Calculated properties

r²SCAN run on MgIr2Si (space group Cmcm), 193Ir Mössbauer spectrum finished: quadrupole splitting (Ir) = 0.71 mm/s, field gradient Vzz (Ir) = 4.24 ×10²¹ V/m², field gradient's asymmetry (Ir) = 0.72
HSE06 with spin–orbit coupling run on InAsO3 (space group R3m), hole carriers finished: Seebeck coefficient at 900 K (doping 1e+18 per cm³) = 871 μV/K, Seebeck coefficient at 900 K (doping 1e+19 per cm³) = 673 μV/K, Seebeck coefficient at 900 K (doping 1e+20 per cm³) = 474 μV/K, Seebeck coefficient at 900 K (doping 1e+21 per cm³) = 276 μV/K
r2SCAN with spin–orbit coupling run on Mo2Cr3B2 (space group C2/m) finished: orbital moments (spins along [0.07 0 1], Mo) = 0.003 μB, orbital moments (spins along b, Mo) = 0.003 μB
r2SCAN shifted to the HSE06 gap with spin–orbit coupling run on Cs2PdPo2 (space group Immm) finished: direct absorption at 589 nm = 32 per μm
r2SCAN+rVV10 run on BaZrAs (space group P4/nmm) finished: quadrupole coupling size (As) = 18.8 MHz
r2SCAN with HSE06 band edges run on dimagnesium silicate (space group P-3m1), samarium incorporated on the magnesium sublattice, 1a (0, 0, 0) (remark: further charges may be stable; 4f levels left out) finished: transition level above valence band (+1/0) = 5.75 eV, transition level below conduction band (+1/0) = 0.92 eV
r2SCAN+rVV10 run on Cs2IrOCl5 (space group Cmcm) finished: highest NQR line (O) = 0.187 MHz
r2SCAN with HSE06 band edges run on trilithium niobate (space group I-43m), chlorine incorporated on the oxygen sublattice, Wyckoff position 24g (0.12, 0.12, 0.64), chemical potential limit giving the lowest defect formation energy finished: formation energy with Fermi level at valence band top (charge +1) = -2.00 eV
r2SCAN with HSE06 band edges run on CaAl2SiO6 (space group Cc), manganese incorporated on the aluminum sublattice, 4a (0.3, 0.4, 0.97) (remark: further charges may be stable) finished: transition level above valence band (+1/0) = 3.10 eV, transition level below conduction band (+1/0) = 3.54 eV, transition level above valence band (0/-1) = 4.17 eV, transition level below conduction band (0/-1) = 2.47 eV
r²SCAN run on Ba2Au3ZnGa4 (space group P-4m2) (remark: metallic, and in good metals electrons carry most of the heat) finished: bulk over shear modulus = 3.72, longitudinal sound speed = 3.16 km/s, transverse sound speed = 1.41 km/s, mean sound speed = 1.59 km/s, Debye temperature = 167 K, minimum lattice thermal conductivity = 0.42 W/(m K)
r2SCAN with HSE06's shift run on amorphous In12Se88 finished: calculated Tauc gap = 1.446 eV
r2SCAN+rVV10 run on BiAuF8 (space group P2_1/m) finished: field gradient Vzz (Au) = 4.19 ×10²¹ V/m², field gradient's asymmetry (Au) = 0.66
r2SCAN with spin–orbit coupling run on NbCo9Al2 (space group P4/mmm) finished: magnetic anisotropy constant = -0.65 MJ/m³, magnetic anisotropy energy = -0.064 meV per magnetic atom
HSE06 with spin–orbit coupling run on HgCdTeS (space group R3m) finished: undoped Seebeck coefficient (300 K) = -13 μV/K, undoped Seebeck coefficient (600 K) = -19 μV/K
r2SCAN with spin–orbit coupling run on Ba4MgSi2N6 (space group Fddd) finished: undoped Seebeck coefficient with scattering by density of states (900 K) = -1007 μV/K
r²SCAN run on Cu3Au2Zn8 (space group Cmmm), 197Au Mössbauer spectrum finished: quadrupole splitting (Au) = -1.61 mm/s, field gradient Vzz (Au) = -14.9 ×10²¹ V/m², field gradient's asymmetry (Au) = 0.33